DFT results

We ran HLE17 on GaGeIO6 (space group No. 149) and found that its harmonic mean of the directional hole effective masses is 0.650 mₑ.
We ran r²SCAN on Ba4BiTe2I (space group No. 139) and found that its harmonic mean of the directional hole effective masses is 0.388 mₑ.
When LiAl3As2Se2 (space group No. 115) is calculated with PBEsol, the harmonic mean of the directional hole effective masses is 0.402 mₑ, the Hill-averaged shear modulus G_H is 24.94 GPa, the Hill-averaged Young's modulus is 64.46 GPa, the c11 is 107.8 GPa and the c12 is 19.85 GPa.
When Si2ClF5 (space group No. 107) is calculated with LDA (remark: doubtful: it relaxed to a cell whose proportions differ from the given one's by over 8%), the harmonic mean of the directional hole effective masses is 2.019 mₑ.
We ran PBEsol on LaSi2TaO8 (space group No. 119) (remark: doubtful) and found that its harmonic mean of the directional hole effective masses is 1.225 mₑ.
We ran HSEsol on half-Heusler NaCdAs (remark: doubtful: the gap is so narrow that the bands may be inverted) and found that its harmonic mean of the directional hole effective masses is 0.053 mₑ.
When BeZn3S4 (space group I-42m) is calculated with LDA, the harmonic mean of the directional hole effective masses is 0.409 mₑ.
When GeHfO4 (space group Cmmm) is calculated with TASK, the harmonic mean of the directional hole effective masses is 1.676 mₑ.